An H atom (neighbours Ga at 1.58 Å (which has 4 O); nearest O at 2.30 and 2.60 Å) at interstitial H (charge -1; as H on metal; nearest metals Ga at 1.6 Å, In at 2.7 Å, Ga at 2.7 Å, Ga at 2.9 Å and Zn at 2.9 Å) in a-InGaZnO4 at a low density of 5.24 g/cm³ was studied in DFT (r2SCAN) (remark: such values missed their lab check, which had only other elements; a learned potential made the glass; usually not the lowest form at this charge), where its ²H C_Q equals 0.067 MHz and its electric field gradient asymmetry parameter equals 0.10.